Calculated properties

With rev-vdW-DF2, we obtain for the reaction Al(N(CH3)2)(dmap)* → Al(dmap)* + N(CH3)2* on Al-terminated Ni2Al3(10-11) (dmap: 1-dimethylamino-2-propoxide) (remark: this method missed its lab check) a forward activation barrier from the adsorbed reactant of 1.06 eV.